{"formula": "Y-doped GaSb (F-43m, 5.5×10²⁰ cm⁻³, 3.12% of Ga sites substituted)", "case": "periodic array of neutral dopants, at the undoped r2SCAN+rVV10 lattice, site symmetry 3m, no spin-orbit coupling", "xc": "LAK on r2SCAN geometries", "remark": "not checked against measurements; another form is close in energy, and other methods may prefer it", "ratio of free-carrier concentration in the host bands to dopant concentration": 0.00}
{"formula": "the gas-phase abstraction Mo((CH3)3CN)2Cl2 + H → Mo(CH3C(CH2)(CH3)N)((CH3)3CN)Cl2 + H2", "xc": "PBE0-D3(BJ)//ωB97X-D3(BJ)", "remark": "the same calculation in ωB97M-V missed its lab check on activation energies", "298 K activation enthalpy for the doublet channel measured from the separated-reactant asymptote [kJ/mol]": 29.0}
{"formula": "AlH(CH3)2* dissociation to Al(CH3)2* and H* on the Al/Ir-terminated IrAl(110) surface at a preadsorbed CH3 coverage of 7.8 nm⁻²", "case": "1.02 nm² cell", "xc": "RPBE//rev-vdW-DF2", "remark": "this method puts whole depositions too far uphill; an adsorbed state may be short-lived", "surface reaction energy ΔE, each adsorbate in its own cell [eV]": 0.29}
{"formula": "clean rutile TiO2(110) surface", "case": "reaction Ti* + 4 CH3SH(g) → Ti vacancy holding 4 H + Ti(SCH3)4(g) at a top Ti atom (originally bonded to 5 O), 1.15 nm² cell", "xc": "rev-vdW-DF2//r2SCAN+rVV10", "remark": "r2SCAN+rVV10 missed its lab check on which materials etch; sensitive to the slab's thickness", "overall reaction energy per atom removed [eV]": 0.64}
{"formula": "Al2SbAs", "sg": "P-4m2", "case": "palladium in an interstitial position, an ordered alloy", "xc": "DD-RSH-CAM", "remark": "a lower state may be missing; a further charge may be stable; this method missed its lab check", "most positive stable charge state [e]": 1, "lower end of the stable charge-state range [e]": 0.00}
{"formula": "bare monoclinic HfO2(-111)", "case": "band of the umbrella of CH3 bonded to Si (3 modes per cell) at the reacting site after the step SiMe3Cl → SiMe3* + Cl*, 1.3 nm² cell", "xc": "r2SCAN+rVV10", "remark": "not checked against measurements; the product may have lower forms", "integrated IR absorption intensity per cell, polarised along the surface normal [km/mol]": 21}
{"formula": "reaction Ru(hfac)2(CO)2* → Ru(hfac)(CO)2* + hfac* on Ru(0001) precovered with 23.9 B per nm²", "case": "1.59 nm² cell, hfac: hexafluoroacetylacetonate", "xc": "rev-vdW-DF2", "remark": "this method missed its lab check on clean surfaces' barriers; the surface itself rearranges; the search may have missed a lower arrangement of the layer; only an estimate, as no saddle converged", "energy barrier for the surface reaction from the adsorbed initial state [eV]": 1.10, "transition-state energy relative to the gas-phase reactant [eV]": -0.09}
{"formula": "H_i near the SiO2/Si(001) interface in model 2", "case": "1.4 Å into the Si from interface 1, bonded to 2 Si at charge +1, bonded to 1 Si at charge -1, Fermi level at the VBM of Si, against H2 molecules", "xc": "r2SCAN", "remark": "one site in one model; not checked against measurements", "E^f (q = +1) [eV]": 0.34}
{"formula": "Zr (zirconium)", "sg": "P6_3/mmc", "case": "iron in an interstitial position", "xc": "r2SCAN", "Fe magnetic moment [μ_B]": 0, "trace of the relaxation volume tensor [Å^3]": 12.5, "d_min(Fe-Zr) [Å]": 2.40}
{"formula": "amorphous In-Ga oxide (In:Ga = 3:1)", "case": "O atom (bonded to 1 In and 2 Ga at 1.82 to 2.14 Å), defect-free, quenched sample 5", "xc": "r2SCAN with semicore states", "remark": "such values missed their lab check; a learned potential made the glass", "¹⁷O quadrupole coupling constant (C_Q) [MHz]": 5.70}
{"formula": "hydroxylated monoclinic ZrO2(001), with 7.5 bridging OH per nm²", "case": "Ta atom (in C8H24N4Ta; bonded to 4 N, and to 2 O of the surface) of the adsorbed product of the step O-H* + Ta(NMe2)5 → O-Ta(NMe2)4* + HNMe2, coverage 0.93 per nm²", "xc": "PBEsol ΔSCF on r2SCAN+rVV10 geometries", "remark": "its lab check passed, but had no case like this; its calibration, in a metal, may not carry over; the product may have lower forms; less sure for a transition metal in a compound", "Ta 4f7/2 core-level binding energy (CLBE, from the surface's pre-adsorption vacuum level, aligned to one measured peak) [eV]": 29.58}
{"formula": "Ga2O3 with an amorphous structure", "case": "O atom (of a hydroxyl; neighbours Ga at 1.86 Å (which has 4 O), Ga at 1.97 Å (5 O); H at 0.968 Å; 0.97 Å from the defect) at interstitial H (charge -1; as a hydroxyl; nearest metals Ga at 2.4 Å, Ga at 2.4 Å, Ga at 2.9 Å, Ga at 3.3 Å and Ga at 3.4 Å)", "xc": "LAK ΔSCF on r2SCAN geometries", "remark": "a learned potential made the glass; metals trap two of the electrons; includes a lasting rearrangement of the glass; without the cell's charged background, about 0.2 eV higher per unit of positive charge", "O 1s core-level shift (CLS) from the mean O binding energy in the pristine film [eV]": 1.92}
{"formula": "GaSb (gallium(III) antimonide)", "case": "selenium dopant on an antimony site", "xc": "r2SCAN+rVV10", "Bader charge of the Se atom in charge state +1 [e]": -0.78, "Bader charge of the Se atom in charge state 0 [e]": -0.76}
{"formula": "amorphous Ga-Zn oxide (Ga:Zn = 1:5)", "case": "O atom (bonded to 1 Ga and 2 Zn; 3.01 Å from the defect) at interstitial H (charge -1; as H on metal; nearest metals Zn at 1.7 Å, Ga at 1.8 Å, Zn at 2.2 Å, Zn at 3.0 Å and Zn at 3.1 Å)", "xc": "HSE06 on r2SCAN geometries", "remark": "such values missed their lab check; a learned potential made the glass; usually not the lowest form at this charge; the sign means little, as η is near 1", "¹⁷O quadrupole coupling constant (C_Q) [MHz]": 3.22}
{"formula": "zircon (ZrSiO4)", "case": "complex formed by a lanthanum dopant on a zirconium site and hydrogen in an interstitial position, charge +2, spin 1, about C1 symmetry, nucleus: La with 8 O at 2.32 to 2.48 Å and 1 H at 2.67 Å, part of the defect, 4.73 Å from the atom with the most spin", "xc": "DD-PBE0 on HSE06 geometries", "remark": "the defect's images may have set the spin's place; the isotropic part lacks core polarization", "¹³⁹La isotropic hyperfine coupling constant [MHz]": 21.8, "anisotropic HF constant b of ¹³⁹La (defined by A∥ = a + 2b) [MHz]": 7.48}
{"formula": "β-Si3N4", "sg": "P63/m", "case": "interstitial Fe, neutral, 2 unpaired electrons, 1e20 defects/cm³, averaged over directions", "xc": "r2SCAN + T-matrix and Boltzmann transport", "remark": "this method missed its lab check; leaves out scattering by the defect's spin or reorientation; may not be converged in the phonon mesh; this method makes the pure crystal's conductivity far too high; rough, as an atom is too loosely held to be harmonic", "lattice contribution to thermal conductivity at 300 K including boundary scattering with Lb = 20 nm [W/m·K]": 20.5, "lattice contribution to thermal conductivity at 300 K including boundary scattering with Lb = 100 nm [W/m·K]": 46.8, "lattice contribution to thermal conductivity at 300 K including boundary scattering with Lb = 1000 nm [W/m·K]": 90.4}